DD-RSH-CAM run on 2H-MoS2 in No. 194, interstitial Ti (remark: this charge state isn't settled) finished: dNN(Ti–S) at q = +3 = 2.44 Å, dNN(Ti–S) at q = +2 = 2.48 Å, dNN(Ti–S) at q = 0 = 2.46 Å, dNN(Ti–S) at q = -2 = 2.46 Å